Calculated properties

reaction Si3H8* → SiH3SiH2* + SiH3* on Ru/Si-terminated CsCl-type RuSi(110) precovered with 6.2 CO per nm², 0.97 nm² cell | harmonic transition-state theory on r2SCAN+rVV10//rev-vdW-DF2 (remark: the same calculation in rev-vdW-DF2 missed its lab check on clean surfaces' barriers; the barrier may be too high, as the path starts above the reactants' lowest state; the saddle has no imaginary mode on a rigid slab; the surface itself rearranges) | log10 of the backward rate constant in site⁻¹ s⁻¹ at 300 °C and unit coverages: -8.5 | log10 of the reactive uptake coefficient at 300 °C, excluding site blocking by the layer: -3.0
Li/Si co-substituted wurtzite GaN with cation-site fractions of 4.17% Li and 8.33% Si, stress-free, one quasi-random Ga42Si4Li2N48 cell, lowest unconstrained path found for polarization reversal in 48 formula units | r2SCAN+rVV10 | saddle-point volume per cation site: 22.68 Å3 | c/a ratio at the transition state: 1.642 | calculated bandgap (at the transition state): 1.97 eV
amorphous gallium zinc oxide with an atomic Ga:Zn ratio of 1:5, Zn atom (bonded to 4 O at 1.94 to 2.13 Å) (the lower in coupling of 2 such), defect-free, quenched sample 3 | r2SCAN with semicore states (remark: such values missed their lab check; a learned potential made the glass) | QCC C_Q for Zn-67: 28.5 MHz
dissociation of adsorbed CH$_2$CHCH$_2$ into CH$_2$CHCH* and H* on Al-terminated NiAl(100) | rev-vdW-DF2 (remark: this method missed its lab check) | transition-state energy relative to the adsorbed reactant: 1.28 eV
wurtzite GaN (space group P63mc), Zn on Ga's site next to interstitial F, charge -1, spin 1/2, about Cs symmetry, nucleus: Ga with 4 N at 1.94 to 1.96 Å, 1.94 Å from the atom with the most spin, mean of 2 alike | r2SCAN on HSE06 geometries (remark: the isotropic part lacks core polarization; in a test radical the isotropic part was over 25% off the all-electron value) | Fermi contact term for ⁶⁹Ga: -77.7 MHz | ⁶⁹Ga anisotropic hyperfine parameter b (A∥ = a + 2b): -2.33 MHz
amorphous gallium zinc oxide with an atomic Ga:Zn ratio of 1:1, O atom (bonded to 2 Ga and 1 Zn; 2.78 Å from the defect) at an O vacancy holding one H (charge -1; as H on metal; the missing O was bonded to 2 Ga and 1 Zn; nearest metals Ga at 1.4 Å, Ga at 2.0 Å, Zn at 2.0 Å, Ga at 3.3 Å and Ga at 3.5 Å) | DFT (r2SCAN) (remark: such values missed their lab check; a learned potential made the glass; metals trap two of the electrons; includes a lasting rearrangement of the glass) | ¹⁷O quadrupole coupling C_Q (eQV_zz/h): 5.57 MHz | EFG asymmetry parameter η: 0.44
BN (space group F$\bar{4}$3m), Mg$_{B}$-v$_{N}$ associate, charge +1, spin 1/2, about C3v symmetry, nucleus: B with 4 N at 1.55 to 1.57 Å, 2.56 Å from the atom with the most spin, mean of 3 alike | r2SCAN on HSE06 geometries (remark: the sign means little, as η is near 1) | ¹¹B quadrupolar coupling constant C$_Q$: -0.40 MHz
HF$_2$⁻-mediated breaking of the Si–H bond of SiH(NH$_2$)$_2$–H in water (cluster model for H-rich nitride or polysilazane), 3 further explicit waters, etchant at 1 mol/L, associative path | DLPNO-CCSD(T)/CBS//B3LYP-D4 plus ωB97M-V/SMD solvation (remark: this method missed its lab check; probably overstates the barrier, as another protonated group would leave first) | largest free energy barrier at 25 °C measured from the reactants or any preceding minimum: 97.8 kJ/mol | per-bond log10 TST rate (rate in s⁻¹) for 1 M etchant at T = 25 °C: -4.3
one Cs atom on free-standing monolayer 1H-MoTe2 with O in place of one Te of the upper face | rev-vdW-DF2 on r2SCAN+rVV10 geometries (remark: not checked against measurements) | E$_b$(top→bottom) through the sheet, referenced to the landing site: 6.83 eV | crossing barrier from the lower face to the upper face, with the landed adatom as initial state: 6.15 eV
the reaction SiHCl3* → SiCl3* + H* on Co/Si-terminated CoSi(100) precovered with 3.4 CH2CHCH2 per nm², 1.17 nm² cell | r2SCAN+rVV10//rev-vdW-DF2 (remark: the same calculation in rev-vdW-DF2 missed its lab check on clean surfaces' barriers; the layer rearranges into a higher form than its reference, and a lower one may exist; the slab's lower magnetic state isn't used) | transition-state energy relative to the adsorbed reactant: 0.17 eV | apparent activation energy relative to the gas-phase reactant: -0.97 eV
otherwise clean Si0.25Ge0.75(001)-2×1, band of the Si-H stretch of SiH bonded to two Ge and Si (2 modes per cell) at the reacting site before the step H* + H* → H2(g) (at the two atoms of one dimer (Si-H and Si-H)), 2.5 nm² cell | rev-vdW-DF2 | intensity-weighted average harmonic wavenumber: 2079 1/cm
periclase (MgO), Hg$_{Mg}$ defect, net spin 1 μB at charge +1 and 0 μB at charge 0 | HISS | offset ΔQ of the potential energy curve minima for charge states +1 and 0: 1.35 amu^½ Å | maximum ionic displacement between the +1 and 0 charge states: 0.12 angstrom
monoclinic O$_2$Zr, Sn$_{Zr}$ defect, charge -1, spin 1/2, about C1 symmetry | r2SCAN on HSE06 geometries (remark: this charge is never the stable one) | summed spin population Σρ(O): 0.48 electrons | summed spin population Σρ(Sn): 0.38 electrons | summed spin population Σρ(Zr): 0.14 electrons
the reaction Ni(CH2CHCH2)2* → Ni(CH2CHCH2)* + CH2CHCH2* on Si-terminated NiSi2(111) precovered with 5.2 CH3 per nm², 1.15 nm² cell | harmonic transition-state theory on r2SCAN+rVV10//rev-vdW-DF2 (remark: the same calculation in rev-vdW-DF2 missed its lab check on clean surfaces' barriers; the barrier may be too high, as the path starts above the reactants' lowest state; the saddle has no imaginary mode on a rigid slab; may be too fast, as any rise to the separated fragments isn't counted) | log10 of the rate constant of the forward reaction in s⁻¹ at 200 °C: 8.5 | log10 of the rate constant of the forward reaction in s⁻¹ at 300 °C: 9.3 | log10 of the rate constant of the forward reaction in s⁻¹ at 400 °C: 9.9 | log10 of the reactive uptake coefficient at 300 °C, excluding site blocking by the layer: 0.0
β-Si3N4(0001) with 6.0 OH and 6.0 NH per nm², band of the bend of NH bonded to two Si (mixed with the torsion of OH bonded to Si; the lower in wavenumber of 2 such; one mode per cell) at the reacting site before the step O-H* + Hf(NMe2)4 → O-Hf(NMe2)3* + HNMe2, 1.5 nm² cell | rev-vdW-DF2 (remark: such values missed their lab check in r2SCAN+rVV10) | harmonic frequency: 817 1/cm
Al$_2$O$_3$ on (0001)-oriented SiC (4H polytype), Al atom (bonded to 2 O at 1.77 to 1.78 Å and 1 C at 1.97 Å; 1.9 Å from the defect's centre; 1.1 Å into the amorphous Al2O3 from the interface at the C face (000-1) of 4H-SiC) at an O vacancy (charge 0; 1.8 Å into the amorphous Al2O3 from the interface at the C face (000-1) of 4H-SiC) in a stack | r2SCAN ΔSCF on HSE06 geometries (remark: atoms' shifts narrowly missed their lab check; one small model of the interface; the frozen core made Al's shifts 12% off in test molecules) | ΔE$_B$(Al 2p) referenced to the average line position inside the a-Al$_2$O$_3$ layer without the defect: -0.95 eV